First-principles data

Task: estimate the r2SCAN result for PbCdSn2TeSe3 [Pmmm].
Answer: volume 28 Å3/atom